Calculated properties

a mean-field microkinetic model on RPBE//rev-vdW-DF2 (worse than guessing on published processes) gives thermal ALD of MoSi2 on Si-terminated hexagonal MoSi2(10-11) from Mo(N(CH3)2)4, then SiH4, then H2 (doses: 10 Pa for 2 s then 100 Pa for 10 s then 100 Pa for 10 s, with 5 s purges) (remark: this model missed its lab check; growth from the precursor alone may be false; the model has no sink for the precursor's carbon, so any that stays limits growth; saturation is unsure, as dense layers rebuild the surface; no growth of MoSi2; that may be false, as this functional puts deposition too far uphill) a net GPC (Mo, 400 °C) of 0.00 atoms/nm² and a net GPC (Si, 400 °C) of 0.00 atoms/nm².